First-principles data

According to binary-encounter-Bethe (BEB) theory on Hartree-Fock orbitals with an ωB97M-V threshold, gaseous ZnHPh (name: hydrido(phenyl)zinc) (remark: not checked against measurements) has an electron-impact total ionization cross section (TICS) at 10 eV of 0.367 Å², an electron-impact total ionization cross section (TICS) at 12 eV of 1.28 Å², an electron-impact total ionization cross section (TICS) at 15 eV of 3.05 Å², an electron-impact total ionization cross section (TICS) at 20 eV of 6.27 Å², an electron-impact total ionization cross section (TICS) at 30 eV of 10.9 Å² and an electron-impact total ionization cross section (TICS) at 50 eV of 14.8 Å².
At the binary-encounter-Bethe (BEB) theory on Hartree-Fock orbitals with an ωB97M-V threshold level, gaseous GeCl2(NH3) (name: amminedichlorogermanium) (remark: not checked against measurements) shows an electron-impact total ionization cross section (TICS) at 10 eV of 0.152 Å², an electron-impact total ionization cross section (TICS) at 12 eV of 0.669 Å², an electron-impact total ionization cross section (TICS) at 15 eV of 2.55 Å², an electron-impact total ionization cross section (TICS) at 20 eV of 5.57 Å², an electron-impact total ionization cross section (TICS) at 30 eV of 9.59 Å² and an electron-impact total ionization cross section (TICS) at 50 eV of 12.6 Å².
At the binary-encounter-Bethe (BEB) theory on Hartree-Fock orbitals with an ωB97M-V threshold level, gaseous RuH(CO) (name: carbonylhydridoruthenium) (remark: not checked against measurements; Hartree-Fock's electronic state may differ from DFT's) shows an electron-impact total ionization cross section (TICS) at 10 eV of 0.209 Å², an electron-impact total ionization cross section (TICS) at 12 eV of 0.875 Å², an electron-impact total ionization cross section (TICS) at 15 eV of 2.10 Å², an electron-impact total ionization cross section (TICS) at 20 eV of 3.97 Å², an electron-impact total ionization cross section (TICS) at 30 eV of 6.62 Å² and an electron-impact total ionization cross section (TICS) at 50 eV of 8.71 Å².
At the binary-encounter-Bethe (BEB) theory on Hartree-Fock orbitals with an ωB97M-V threshold level, gaseous W(O)Me2 (name: dimethyloxotungsten) (remark: not checked against measurements; Hartree-Fock's electronic state may differ from DFT's; a ground state's spin is unsure) shows an electron-impact total ionization cross section (TICS) at 10 eV of 0.280 Å², an electron-impact total ionization cross section (TICS) at 12 eV of 0.726 Å², an electron-impact total ionization cross section (TICS) at 15 eV of 1.79 Å², an electron-impact total ionization cross section (TICS) at 20 eV of 4.61 Å², an electron-impact total ionization cross section (TICS) at 30 eV of 8.43 Å² and an electron-impact total ionization cross section (TICS) at 50 eV of 11.5 Å².
According to binary-encounter-Bethe (BEB) theory on Hartree-Fock orbitals with an ωB97M-V threshold, gaseous SiH2Me (name: dihydrido(methyl)silicon) (remark: not checked against measurements) has an electron-impact total ionization cross section (TICS) at 10 eV of 0.343 Å², an electron-impact total ionization cross section (TICS) at 12 eV of 0.661 Å², an electron-impact total ionization cross section (TICS) at 15 eV of 1.48 Å², an electron-impact total ionization cross section (TICS) at 20 eV of 3.24 Å², an electron-impact total ionization cross section (TICS) at 30 eV of 5.61 Å² and an electron-impact total ionization cross section (TICS) at 50 eV of 7.19 Å².
At the binary-encounter-Bethe (BEB) theory on Hartree-Fock orbitals with an ωB97M-V threshold level, gaseous In(OH) (name: hydroxoindium) (remark: not checked against measurements) shows an electron-impact total ionization cross section (TICS) at 10 eV of 0.161 Å², an electron-impact total ionization cross section (TICS) at 12 eV of 0.554 Å², an electron-impact total ionization cross section (TICS) at 15 eV of 1.36 Å², an electron-impact total ionization cross section (TICS) at 20 eV of 2.56 Å², an electron-impact total ionization cross section (TICS) at 30 eV of 4.08 Å² and an electron-impact total ionization cross section (TICS) at 50 eV of 5.58 Å².
According to binary-encounter-Bethe (BEB) theory on Hartree-Fock orbitals with an ωB97M-V threshold, gaseous TiFCl (name: chlorofluorotitanium) (remark: not checked against measurements; Hartree-Fock's electronic state may differ from DFT's) has an electron-impact total ionization cross section (TICS) at 10 eV of 0.124 Å², an electron-impact total ionization cross section (TICS) at 12 eV of 0.259 Å², an electron-impact total ionization cross section (TICS) at 15 eV of 1.09 Å², an electron-impact total ionization cross section (TICS) at 20 eV of 2.73 Å², an electron-impact total ionization cross section (TICS) at 30 eV of 4.98 Å² and an electron-impact total ionization cross section (TICS) at 50 eV of 6.85 Å².
At the binary-encounter-Bethe (BEB) theory on Hartree-Fock orbitals with an ωB97M-V threshold level, gaseous SeMeBr (name: bromo(methyl)selenium) (remark: not checked against measurements) shows an electron-impact total ionization cross section (TICS) at 10 eV of 0.327 Å², an electron-impact total ionization cross section (TICS) at 12 eV of 0.950 Å², an electron-impact total ionization cross section (TICS) at 15 eV of 2.58 Å², an electron-impact total ionization cross section (TICS) at 20 eV of 5.27 Å², an electron-impact total ionization cross section (TICS) at 30 eV of 8.62 Å² and an electron-impact total ionization cross section (TICS) at 50 eV of 11.0 Å².